Simulation summary

With harmonic transition-state theory on RPBE//rev-vdW-DF2, we obtain for fluorine-assisted abstraction NH3* + F* → NH2* + HF* on Mo(110) precovered with 10.7 F per nm² (slab area 1.12 × 10⁻¹⁴ cm² per cell) (remark: an adsorbed state may be short-lived; the layer has a lower arrangement that the search missed; the layer rearranges into a higher form than its reference, and a lower one may exist) a log10 of the reverse rate coefficient in s⁻¹ per surface site at 300 °C, for unit coverages of the reacting species of 9.7.
With r²SCAN+rVV10, we obtain for a shorted capacitor of tetragonal (P4mm) BaTiO3 (001) between TiC(001) electrodes (17 cation planes thick, ending in BaO, rock-salt TiC strained to fit the film, abrupt single-domain model, planes counted from the interface that the polarization points away from) (remark: not checked against measurements; the electrode is strained by up to 8.2%) a layer-averaged cation Bader charge (cation layer 13) of 1.56 e, a layer-averaged cation Bader charge (cation layer 14) of 2.28 e, a layer-averaged cation Bader charge (cation layer 15) of 1.56 e, a layer-averaged cation Bader charge (cation layer 16) of 2.27 e and a layer-averaged cation Bader charge (cation layer 17) of 1.53 e.
With r²SCAN+rVV10, we obtain for Pca2_1 ZrO2:(Ga,Sc) with 3.12% Ga and 3.12% Sc on the cation sublattice and 1.56% charge-compensating V_O on the O sublattice (cell and ions relaxed to zero stress, single Zr30GaScO63 SQS cell, single-domain state, 1 along the long axis, 3 along P measured from the fluorite phase) (remark: not checked against measurements) an elastic stiffness coefficient c11 (Voigt notation) of 347 GPa, an elastic stiffness coefficient c22 (Voigt notation) of 381 GPa, an elastic stiffness coefficient c33 (Voigt notation) of 381 GPa, an elastic stiffness coefficient c23 (Voigt notation) of 128 GPa, an elastic stiffness coefficient c13 (Voigt notation) of 106 GPa and an elastic stiffness coefficient c12 (Voigt notation) of 139 GPa.
With HISS, we obtain for an Ag(i) center in alpha-quartz SiO2 (M_tot = 1 μ_B at q = 0, M_tot = 0 μ_B at q = -1, metastable state at q = -1) (remark: one charge is never the lowest (negative U)) a configuration-coordinate difference ΔQ between the q = 0 and q = -1 equilibrium geometries of 2.90 amu^½ Å and a maximum ionic displacement between the 0 and -1 charge states of 0.27 Å.
Calculations on an In atom (neighbours O at 2.08, 2.12, 2.17, 2.17 and 2.18 Å; nearest metal In at 3.24 Å; 2.22 Å from the defect) at an O vacancy (charge +2; the missing O was bonded to 2 In and 1 Ga; nearest metals Ga at 1.9 Å, In at 2.2 Å, In at 2.2 Å, In at 3.4 Å and In at 3.8 Å) in amorphous In-Ga-Zn oxide (In:Ga:Zn = 3:1:1) with r2SCAN meta-GGA (remark: such values missed their lab check, which had only other elements; a learned potential made the glass; includes a lasting rearrangement of the glass) yield a C_Q (e²qQ/h) of ¹¹⁵In of -117 MHz and an EFG asymmetry parameter η of 0.44.
With r²SCAN+rVV10, we obtain for a short-circuited RhAl(001)/Al0.67Sc0.33N(0001)/RhAl(001) capacitor with a wurtzite film and Rh-terminated electrodes (8 cation planes thick, ordered alloy with zigzag chains of the rarer cation, CsCl-type RhAl strained to fit the film, abrupt single-domain model, planes counted from the interface that the polarization points away from) (remark: not checked against measurements; the electrode is strained by up to 5.3%) a cation–anion polar displacement along the film normal in cation plane 7 of 0.46 Å and a cation–anion polar displacement along the film normal in cation plane 8 of 0.50 Å.
Calculations on aluminum at a Σ = 17 (410)[001] symmetrical tilt boundary in an fcc copper bicrystal (X_Cu substitutional at the GB, distance to GB plane 1.1 Å, one X atom per 0.79 nm²) with r2SCAN meta-GGA (remark: this method missed its lab check) yield an E_seg vs. substitutional solute in bulk Cu (E_seg < 0: segregation favored) of 0.04 eV.
Calculations on the aqueous cleavage of the Sn-O bond of Sn(OH)3-OSi(OH)3 (a cluster model of a silicate of Sn) by acid hydrolysis with H3O⁺ (3 further explicit waters, etchant at 1 mol/L, hydrolysis) with LC-ωPBE-D3(BJ)/SMD//B3LYP-D4 (remark: this method missed its lab check; the change with temperature is unreliable; the metal has fewer neighbors than in many solids, so may react far more easily than its film; the metal may hold too few waters; ωB97M-V's barriers on metals are below measured ones; forms with a further bridge, which can be much lower, were left out) yield a log10 of the pseudo-first-order Eyring rate constant per bond in s⁻¹ at 80 °C and 1 mol/L etchant of 6.2 and a log10 of the pseudo-first-order Eyring rate constant per bond in s⁻¹ at 160 °C and 1 mol/L etchant of 7.3.
With r²SCAN+rVV10, we obtain for an O atom (bonded to O, and to Ru of the surface) of intact adsorbed O3 on Ru(0001) with a quarter monolayer of atomic oxygen adsorbed at hcp hollows in a (2×2) arrangement (coverage = 0.99/nm2) (remark: at best metastable, as a reacted form is lower) a bonded O–O distance of 1.38 Å, an interatomic distance of the O-Ru bond (adsorbate to substrate) of 1.95 Å and a vertical offset Δz from the highest non-H atom of the pre-adsorption surface of 0.8 Å.
Calculations on the aqueous conversion of [Ru(C6H4O2)(H2O)4] (octahedral, singlet, ligand bound by 2 phenolic O) to [Ru(C6H5O2)(OH)(H2O)4] (octahedral, singlet, ligand bound by 1 phenolic O, protonated at phenolic O) (balanced by liquid water; ligand, in any protonation state: catecholate) with ωB97M-V/SMD//B3LYP-D4 with no outer waters (remark: not checked against measurements) yield a standard-state Gibbs free energy change (25 °C) of 30.5 kJ/mol.
With ωB97M-V//r²SCAN+rVV10, we obtain for EtCOOH adsorbed on 4H-SiC(0001), with one OH on each top Si atom (coverage 1.02 per nm², intact) (remark: not checked against measurements; an idealized termination) a ΔE_ads (negative means binding) of -0.65 eV.
Calculations on an O atom (bonded to 2 In, 1 Ga and 1 Zn; 2.94 Å from the defect) at an O vacancy holding one H (charge -1; as H on metal; the missing O was bonded to 2 In, 1 Ga and 1 Zn; nearest metals In at 2.1 Å, Ga at 2.1 Å, Zn at 2.2 Å, In at 2.3 Å and Zn at 3.3 Å) in amorphous-phase InGaZnO4 with r2SCAN meta-GGA (remark: such values missed their lab check; a learned potential made the glass; it may ionize in a larger cell; metals trap two of the electrons, and in HSE06 such forms are almost never as stable as charge +1) yield a NQCC C_Q for ¹⁷O of 2.19 MHz and an EFG asymmetry parameter η of 0.20.
With ωB97M-V//r²SCAN+rVV10, we obtain for HfCp(NMe2)3 adsorbed on hydroxylated monoclinic HfO2(-111), with 2.3 terminal OH, 2.3 bridging OH and 2.3 H2O per nm² (not dissociated, surface concentration 0.76E14 cm-2) (remark: not checked against measurements) a ΔE_ads (negative means binding) of -1.15 eV.
Calculations on vacancy-assisted ruthenium migration in Al2Cu in #140 (substitutional on the Al site, paired with V_Al) with PBEsol on r²SCAN geometries (remark: the same calculation in r2SCAN missed its lab check; an upper bound) yield an Ea for diffusion at constant cv of 0.92 eV.
Calculations on TS(Ni(CO)3 + CH3OH → NiH(CH3O)(CO)3, gas-phase oxidative addition) (via the spin-singlet route) with ωB97X-D3(BJ) yield a r_O–H (breaking bond) of 1.81 Å, a Mayer bond order of the scissile oxygen–hydrogen bond of 0.16, an incipient Ni–O bond distance of 1.92 Å, a Mayer bond order of the forming Ni-O bond of 0.64, an incipient Ni–H bond distance of 1.42 Å and a Mayer bond order of the forming Ni-H bond of 0.69.
Calculations on an H atom (of a hydroxyl; nearest O at 0.994 and 1.78 Å; its O has Zn at 1.94 Å (which has 3 O), Zn at 2.01 Å (4 O), Zn at 2.15 Å (4 O)) at interstitial H (charge +1; as a hydroxyl; nearest metals Zn at 2.4 Å, Zn at 2.5 Å, Zn at 2.5 Å, Zn at 2.6 Å and Ga at 2.8 Å) in amorphous In-Ga-Zn oxide (In:Ga:Zn = 1:3:6) with HSE06 on r²SCAN geometries (remark: such values missed their lab check, which had only other elements; a learned potential made the glass) yield a NQCC C_Q for ²H of 0.211 MHz and an EFG asymmetry parameter η of 0.04.
With optB86b-vdW, we obtain for a parallel bilayer of Bi2Se3 on InSe in AbbA AbCaB stacking (site letters run upward, cations lowercase and anions uppercase, layers constrained to equal in-plane lattice constants) (remark: not checked against measurements; sensitive to the choice of valence shells) an energy relative to AbbA BcAbC stacking of 101.39 meV per unit cell and an interlayer separation measured between the facing planes of atoms of 3.665 Å.
Calculations on the gas-phase reaction ReCp(CO)2(OH2) → ReCp(CO)2 + H2O with ωB97M-V//PBE0-D3(BJ) (remark: not checked against measurements) yield a reaction enthalpy for bond cleavage at 298 K of 98.8 kJ/mol, a ΔG_rxn at 298 K and 1 bar of 57 kJ/mol, a ΔG_rxn at 500 K and 1 bar of 28 kJ/mol and a ΔG_rxn at 700 K and 1 bar of 0.0 kJ/mol.
Calculations on Cu2Sb in P4/nmm ((101) top surface, current in that plane and perpendicular to [010], single crystal with fully diffuse surfaces) with r²SCAN + a Boltzmann size-effect model (remark: not checked against measurements; its bulk resistivity comes from a calculation that missed its lab check) yield a ρ(295 K) of a square wire, w = h = 5 nm of 35.6 μΩ-cm, a ρ(295 K) of a square wire, w = h = 10 nm of 23.2 μΩ-cm and a ρ(295 K) of a square wire, w = h = 20 nm of 16.8 μΩ-cm.
Calculations on Sc vacancy in ScAl in Pm-3m with PBEsol + transition-state theory with r²SCAN vibrations (remark: the same calculation in r2SCAN missed its lab check on diffusion in compounds) yield a lg D of the migrating defect, D in cm² s⁻¹, 300 °C of -14.8.
With DD-PBE0, we obtain for O interstitial in an amorphous In-Zn mixed oxide (In:Zn = 2:1 by moles of metal) (at a site where it rests at charge 0 as a peroxide ion, with O bonded to In at 2.18 Å, In at 2.28 Å, In at 2.38 Å, In at 2.59 Å, and O bonded to In at 2.23 Å, In at 2.33 Å, In at 2.49 Å) (remark: a learned potential made the glass; not checked against measurements, and a related check on crystals missed; a single hole may be bound too weakly; one site in one model; a lower form of another sort isn't counted) an acceptor level (0/-1) below Ec of 0.56 eV, a double acceptor level (-1/-2) below Ec of 1.35 eV, an acceptor level (0/-1) above Ev of 1.98 eV and a double acceptor level (-1/-2) above Ev of 1.19 eV.
With rev-vdW-DF2, we obtain for an adlayer of atomic N on Si-terminated PtSi(011) (axes b < a < c) (slab area 1.58 × 10⁻¹⁴ cm² per cell) (remark: the surface itself rearranges; at best metastable in rev-vdW-DF2; lies above a mixture of thinner and denser layers in rev-vdW-DF2; may be far too high, as forms that rebuild the surface were set aside) a work function Φ at 2.5 nm⁻² of 5.67 eV, a q_Bader per adsorbate (average, 2.5 nm⁻²) of -1.90 e, a work function Φ at 5.1 nm⁻² of 6.14 eV, a q_Bader per adsorbate (average, 5.1 nm⁻²) of -1.70 e, a work function Φ at 6.3 nm⁻² of 5.95 eV and a q_Bader per adsorbate (average, 6.3 nm⁻²) of -1.74 e.
With HSE06 hybrid DFT, we obtain for an O(As) center in ordered In0.75Al0.25As in #215 (atomically ordered alloy) (remark: spin-orbit coupling matters here, and is left out; this method missed its lab check) a transition level (+1/-1) above Ev of 0.79 eV and a transition level (+1/-1) below Ec of 0.25 eV.
Calculations on polar orthorhombic ZrO2 (space group Pca2_1) with 12.5% of the cations replaced by Gd and 6.25% of the anions replaced by F (fully relaxed, single Zr28Gd4O60F4 SQS) with GGA-PBEsol (remark: not checked against measurements) yield a one third of the trace of the optical dielectric tensor of 5.24.
With HSE06 on r²SCAN+rVV10 geometries, we obtain for a perovskite-type SrTiO3/BaZrO3 superlattice with (111) interfaces (3 and 1 cation planes in turn, stress-free, space group R3) (remark: not checked against measurements) a calculated electronic band gap of 3.71 eV.
With r²SCAN + Kubo-Greenwood on PBEsol geometries, we obtain for randomly placed P atoms on Al sites in Al in Fm-3m (5.8 per 100 lattice sites, atoms at rest, averaged over directions) (remark: not checked against measurements) a ρ0 of 13.3 μΩ-cm and a specific residual resistivity of the defects ρ0/c of 2.3 μΩ cm per % of sites.
With r²SCAN ΔSCF on r²SCAN+rVV10 geometries, we obtain for a surface Ta atom (bonded to 5 N, and to O of the adsorbate; 0.7 Å below the adsorbate-free surface's top heavy atom; one of 2 alike) beside intact adsorbed hexafluoroacetylacetone (enol) on adsorbate-free cubic-phase TaN(100) with structural distortion (coverage = 0.65/nm2) (remark: its lab check passed, but had no case like this; the thin slab distorts; the surface is metastable, as it has a lower form; the slab is probably too thin, so it may be 0.4 eV off; its calibration, in a metal, may not carry over) a Ta 4f7/2 core-level binding energy (CLBE, Fermi-level reference, aligned to one measured peak) of 24.08 eV.
With B3LYP-D4/C-PCM, we obtain for the intermediate in the aqueous cleavage of the Si-O bond of Si(CH3)2F-OSiH3 (a cluster model of a low-k organosilicate) by HF2⁻ (3 further explicit waters, etchant at 1 mol/L, associative path; at this point: adduct) a Si–O_LG distance (LG: leaving group) of 1.711 Å.
With transition-state theory on HSE06-D3(BJ)//r²SCAN+rVV10 with a ωB97M-V cluster correction, we obtain for the reaction GaCH3(g) + H* → GaH(CH3)* (insertion in a surface bond) at a surface Si atom on H/Si(001)-(2×1) surface (simulation box cross-sectional area: 2.36 nm2) (remark: not checked against measurements) a log10 of the number of barrier crossings per second per free site from the gas at 1 Torr and 400 °C of -1.7, a log10 of the number of barrier crossings per second per free site from the gas at 1 Torr and 600 °C of -0.7, a log10 of the number of barrier crossings per second per free site from the gas at 1 Torr and 800 °C of -0.1, a log10 of the number of barrier crossings per second per free site from the gas at 1 Torr and 1000 °C of 0.4, a log10 of the rate constant (s⁻¹) for reaction from the adsorbed state at 400 °C of 4.9 and a log10 of the rate constant (s⁻¹) for reaction from the adsorbed state at 600 °C of 6.4.
Calculations on the gas-phase reaction Mo(O)HCl2 → MoOCl + HCl with r²SCAN-D4//PBE0-D3(BJ) (remark: not checked against measurements; the saddle lies below the separated products; the products need a change of spin) yield a ΔH‡_298K for a single step of 242.7 kJ/mol.
Calculations on an In atom (bonded to 6 O; to 5 O without the defect; 3.48 Å from the defect) at an O vacancy (charge +2; the missing O was bonded to 1 In and 2 Ga; nearest metals Ga at 2.3 Å, Ga at 2.4 Å, In at 2.4 Å, Ga at 3.1 Å and Ga at 3.1 Å) in amorphous In-Ga oxide (In:Ga = 2:1) with r2SCAN meta-GGA (remark: such values missed their lab check, which had only other elements; a learned potential made the glass; the structure isn't a minimum in HSE06; includes a lasting rearrangement of the glass) yield a C_Q (e²qQ/h) of ¹¹⁵In of -197 MHz and an EFG asymmetry parameter η of 0.33.
With r²SCAN+rVV10//rev-vdW-DF2, we obtain for the SiHCl3 adsorbate on the Ni/Si-terminated NiSi(111) facet (remark: the same calculation in rev-vdW-DF2 missed its lab check) a binding energy to the surface (negative if bound) of -0.42 eV and a formation energy referenced to gas-phase HCl, SiH4 and H2 of -2.96 eV.